{"formula": "Li2TaNbO6", "sg": "C2", "xc": "SevenNet-0 (machine-learned potential)", "minimum optical phonon frequency ω_min at the Γ point (imaginary modes negative) [cm⁻¹]": 26.66}